Computed values

With r2SCAN meta-GGA, we obtain for TiPd2Au4 (C2/m) a density of states within about 0.2 eV of the Fermi level of 0.479 states/eV per atom.